Sr2BiTaO6 in Fm-3m by DFT (PBEsol) → calculated band-gap energy 2.13 eV
intermetallic NiCu in P3m1 by WC → density of electronic states g(E) within roughly 0.2 eV on either side of the Fermi level 1.143 states/eV per atom, avg. Fermi velocity v$_{F}$ 2.517 10⁵ m/s, spin polarisation of the electronic states near the Fermi level -60.35 %, maximum local spin moment 0.439 Bohr magnetons
In4BP2As3 in R3m by PET-OMAD-S (machine-learned potential) → polycrystalline shear modulus in the Voigt-Reuss-Hill approximation 26.06 GPa, aggregate Young's modulus Y (VRH) 68.86 GPa, elastic stiffness coefficient c$_{11}$ 94.21 GPa, elastic stiffness coefficient c$_{12}$ 47.00 GPa, elastic stiffness coefficient c$_{13}$ 41.40 GPa, elastic stiffness coefficient c$_{33}$ 133.5 GPa
hafnium molybdenum platinum sulfide HfMoPtS$_{6}$ in Cm by rVV10 → polycrystalline shear modulus in the Voigt-Reuss-Hill approximation 25.11 GPa, aggregate Young's modulus Y (VRH) 63.16 GPa, ν (Hill average) 0.258